Simulation summary

InF3 (01-12) surface, ligand transfer F* + HBr → Br* + HF, which hands Br to a top In atom (originally bonded to 6 F), surface area of 1.17 nm² per cell / HSE06-D3(BJ)//r2SCAN+rVV10 (remark: not checked against measurements) / energy of the lowest-energy bound state located relative to the separated reactants: -1.73 eV / reaction energy from the most stable bound state found to the separated products: 1.06 eV